bcc Mo(110) / 3 atomic planes of Ta-terminated rock-salt TaN(111) / hcp Ru(0001) junction, layers given from bottom to top, coincidence supercell of 10:9:12 surface cells, strain ≤ 2.5%, close-packed directions rotated by 0° then 29° from one crystal to the next by DFT-r2SCAN (remark: this method missed its lab check; an idealized interface) → work of adhesion (between the lower Mo and the TaN) 5.89 J/m², work of adhesion (between the TaN and the upper Ru) 5.81 J/m²
reactant complex of the gas-phase ligand exchange Ir(acac)(CO)2 + Al(CH3)2Cl → IrCl(CO)2 + Al(acac)(CH3)2, singlet; acac: acetylacetonate by PBE0-D3(BJ)//ωB97X-D3(BJ) (remark: not checked against measurements) → enthalpy at 298 K relative to the separated reactants -58.2 kJ/mol
amorphous phase of In-Ga-Zn-O with 1:1:2 cation stoichiometry, O atom (bonded to 1 In, 1 Ga and 2 Zn at 1.89 to 2.16 Å), non-defective cell, melt-quench realization 5 by r2SCAN with semicore states (remark: such values missed their lab check; a learned potential made the glass) → quadrupole coupling C_Q of ¹⁷O -2.46 MHz
M-phase (P21/c) Hf$_{0.5}$Zr$_{0.5}$O$_2$ (-101) film with 8 layers of metal ions and vacuum on both sides, Hf and Zr alternating plane by plane, 1 surface O swapped one-for-one for NH on each side of a cell of area 35 Å² by r2SCAN+rVV10 (remark: not checked against measurements) → mean bond length of NH bound to 2 cations (at the surface) 2.11 Å, mean Bader charge of NH bound to 2 cations (at the surface) -1.18 e, mean bond length of O bound to 3 cations (at the surface) 2.11 Å, mean Bader charge of O bound to 3 cations (at the surface) -1.31 e
Al2O3 on cation-terminated In0.5Ga0.5As(001), Al atom (bonded to 5 O at 1.74 to 2.13 Å; 3.5 Å from the defect's centre; 5.2 Å into the amorphous Al2O3 from the interface) at an O vacancy (charge +2; 5.8 Å into the amorphous Al2O3 from the interface) in a stack by r2SCAN ΔSCF on HSE06 geometries (remark: atoms' shifts narrowly missed their lab check; one small model of the interface; the alloy is an ordered stand-in; atoms move off their sites; the frozen core made Al's shifts 12% off in test molecules) → core-level Al 2p binding-energy shift (relative to the same atom without the defect) 0.75 eV
gas-phase dissociative electron attachment e⁻ + SiMe2F(NHSiMe3) → SiMe2(NHSiMe3) + F⁻ by r2SCAN-D4//ωB97X-D3(BJ) (remark: not checked against measurements) → thermochemical threshold energy at 0 K 3.49 eV
CH$_3$/NiAl(110), Al/Ni-terminated surface, in-plane cell area 0.94 nm² by RPBE//rev-vdW-DF2 (remark: not checked against measurements) → mean adsorption energy per adsorbate (negative if bound) (1.1 per nm²) -1.12 eV, mean adsorption energy per adsorbate (negative if bound) (7.5 per nm²) -1.13 eV, mean adsorption energy per adsorbate (negative if bound) (8.5 per nm²) -1.14 eV, mean adsorption energy per adsorbate (negative if bound) (9.6 per nm²) -1.01 eV, mean adsorption energy per adsorbate (negative if bound) (10.7 per nm²) -0.85 eV
Sr-substituted Pbca ZrO$_2$ (antipolar orthorhombic), Sr/(all cations) = 3.12%, compensating O vacancy site fraction = 1.56%, film constrained in plane to the (001) net of the polar phase, biaxially strained by -1%, own lowest-energy orientation, alloy modeled by one Zr$_{31}$SrO$_{63}$ SQS by HSE06 on r2SCAN+rVV10 geometries (remark: not checked against measurements) → calculated band gap (counting any defect levels) 5.4 eV